Computed values

Crystal	Symmetry	Case	Theory	Remark	Separation of the neighboring gold atoms pulled apart most under tensile loading to 10% strain [Å]	Separation of the neighboring gold atoms pulled apart most under tensile loading to 12.5% strain [Å]	Separation of the neighboring gold atoms pulled apart most under tensile loading to 15% strain [Å]	Separation of the neighboring gold atoms pulled apart most under tensile loading to 17.5% strain [Å]	Separation of the neighboring gold atoms pulled apart most under tensile loading to 20% strain [Å]	Separation of the neighboring gold atoms pulled apart most under tensile loading to 22.5% strain [Å]
Au (gold)	Fm-3m	[100] tensile deformation with full transverse and shear relaxation	r2SCAN	past the first instability in r2SCAN	3.015	3.045	3.077	3.110	3.145	3.182